First-principles data

| Formula | Symmetry | Method | Remark | Heat of formation [eV per atom] | expt. |
|---|---|---|---|---|---|
| monoclinic MgAg2SiO4 | C2/m | TM | - | -1.80 | - |
| hexagonal MnCd2S3 | P63mc | DFT-LDA | not the ground state; doubtful: it includes the strain energy of another functional's geometry | -0.48 | - |
| hexagonal TaZrP | P-62m | MACE-MPA-0 (machine-learned potential) | - | -0.95 | - |
| tetragonal TiYSi | P4/nmm | HSE06 hybrid DFT | - | -0.74 | - |
| Ti2MoGe2Si4 | C222 | optPBE-vdW | - | -0.35 | - |
| Ba4ZnCdAs4 | Cm | PET-OMat-S (machine-learned potential) | doubtful: this method may have relaxed the cell to another structure than the given one | -0.92 | - |
| tetragonal Pt5CdAs | P4/mmm | TM | - | -0.25 | - |
| LuIrSi3 | I4mm | r2SCAN meta-GGA | - | -0.74 | - |
| trigonal AlZnAu2Mg | P3m1 | HSE06 hybrid DFT | - | -0.42 | - |
| tetragonal Hg3BeS4 | I-42m | rVV10 | - | -0.41 | - |
| Sc4HfTiIn6 | I4/mmm | WC | doubtful: it includes the strain energy of another functional's geometry | -0.38 | - |
| orthorhombic Fe6Mo2CrSi3 | Immm | r2SCAN meta-GGA | doubtful: it relaxed to a cell whose proportions differ from the given one's by over 8% | -0.05 | - |
| TiZrSi2 | C2/m | MS-B86bl | - | -0.47 | - |
| trigonal Lu3C2 | P-3m1 | r2SCAN meta-GGA | - | -0.56 | - |
| orthorhombic CdGePBi | I212121 | DFT (PBEsol) | - | 0.11 | - |
| rhombohedral TiCaO3 | R3c | DFT (PBEsol) | - | -3.27 | TiCaO3 (perovskite, Pnma): formation enthalpy = -1660.8 kJ/mol, or -3.4426 eV/atom (298 K) |
| tetragonal SnCuAu2 | P4/mmm | r2SCAN meta-GGA | - | 0.04 | - |
| hexagonal Hf2ScB6 | P6/mmm | mBEEF | - | -0.98 | - |
| orthorhombic SnGaYAg | Pmmm | DFT (PBEsol) | - | -0.50 | - |
| rhombohedral ZrCaO3 | R-3 | DFT (PBEsol) | - | -3.37 | ZrCaO3 (perovskite, Pnma): formation enthalpy = -1766.9 kJ/mol (298.15 K) |
| orthorhombic In2ZnO4 | Cmcm | MACE-MPA-0 (machine-learned potential) | - | -1.53 | - |
| trigonal GaSc3O6 | P-3m1 | HSE06 hybrid DFT | - | -3.09 | - |
| orthorhombic SrCa3O4 | Cmmm | MACE-MPA-0 (machine-learned potential) | - | -3.01 | - |
| tetragonal ScFe2CrN | P4/mmm | GAM | - | 0.20 | - |
| rhombohedral GaCd2Au | R3m | AM05 | - | -0.01 | - |
| Pt2Si | Fm-3m | PET-OMAD-S (machine-learned potential) | - | -0.75 | Pt2Si (I4/mmm): formation enthalpy = -213 kJ/mol (298 K) |
| K2AgSbO4 | I-4 | r2SCAN+D3(BJ) | - | -1.38 | - |
| AgInSnS4 | I-4 | DFT (PBEsol) | - | -0.41 | - |
| monoclinic SnAg | P21/m | r2SCAN+rVV10 | - | 0.09 | - |
| hexagonal WHfN2 | P-6m2 | r2SCAN+SOC | - | -0.84 | - |
| NaAgIn2S2Te2 | C2 | HSE06 hybrid DFT | - | -0.65 | - |
| cubic AuK4Cl3 | Pm-3m | HSE06 hybrid DFT | - | -1.59 | - |